| crystal | system | method | remark | Φn (P pointing away from the interface) [eV] | n-type Schottky barrier with polarisation pointing towards the interface [eV] | hole barrier height for polarization directed away from the interface [eV] | depth of the valence-band maximum below the electrode Fermi level (P toward the interface) [eV] |
|---|---|---|---|---|---|---|---|
| a shorted capacitor of wurtzite Al0.67Sc0.33N (0001) between Mo(110) electrodes | 8 cation planes thick, ordered alloy with zigzag chains of the rarer cation, at +1% biaxial strain, bcc Mo strained to fit the film, abrupt single-domain model | LDA on r2SCAN+rVV10 geometries | the same calculation in HSE06 missed its lab check | 0.68 | 0.95 | 1.92 | 1.65 |
| a shorted capacitor of tetragonal (P4mm) KNbO3 (001) between Rh-ended RhAl(001) electrodes | 16 cation planes thick, ending in NbO2 below and KO above, CsCl-type RhAl strained to fit the film, abrupt single-domain model, polarized toward the top interface | PBEsol on r2SCAN+rVV10 geometries | the same calculation in HSE06 missed its lab check; the electrode is strained by up to 5.6%; sensitive to the k-mesh; carriers spilled into the film in r2SCAN+rVV10, so barriers and fields reflect a pinned band edge, not the interface | -0.10 | -0.26 | 1.65 | 1.81 |
| Al(001) top electrode / P4mm BaTiO3(001) / SrO-terminated SrRuO3(001) bottom electrode stack under short-circuit conditions | slab of 17 cation planes, TiO2-terminated, cubic perovskite SrRuO3 and fcc Al strained to fit the film, sharp single-domain model, P directed toward the bottom interface after spontaneous reversal of the starting upward P | PBEsol on r2SCAN+rVV10 geometries | the same calculation in HSE06 missed its lab check; an electrode reconstructed; carriers spilled into the film in r2SCAN+rVV10, so barriers and fields reflect a pinned band edge, not the interface | -0.32 | 0.04 | 2.15 | 1.80 |
| capacitor at V = 0 (film: wurtzite AlN (0001), both electrodes: TiN (111) with Ti termination) | 8 cation planes thick, rock-salt TiN strained to fit the film, abrupt single-domain model, with 1/3 N added for each outermost cation at its top interface, polarized toward the top interface | PBEsol on r2SCAN+rVV10 geometries | the same calculation in HSE06 missed its lab check | 1.81 | 2.61 | 2.44 | 1.64 |